Within r2SCAN, a two-dimensional (2D) nanosheet of Zr3S5Te is found to have a cell length a of 12.98 angstrom, a lattice constant b of 22.47 angstrom and a vertical distance between the top and bottom atoms of 3.304 angstrom.